Mg3Ag5 (Cmmm) by DFT (r2SCAN) -> density 7.19 g/cm³, energy above competing phases 17 meV/atom, cohesive energy 2.59 eV/atom, states at Fermi level 0.29 per eV per atom